Crystal & System & Theory & Remark & Lower end of the Cu–Cu bond-length range [Å] & Longest Cu-Cu bond distance [Å] & Length of the Cu-Mo bond to the adsorbed species [Å] \\
\hline
clean (111) surface of copper & surface Cu atom (bonded to 9 Cu, and to Mo of the adsorbate; 0.2 Å below the adsorbate-free surface's top heavy atom) beside the adsorbed product of the step MoF6 → MoF5* + F*, θ = 1.14 nm⁻² & r2SCAN+rVV10 & may be in another magnetic state; the product may have lower forms & 2.38 & 2.58 & 2.55 \\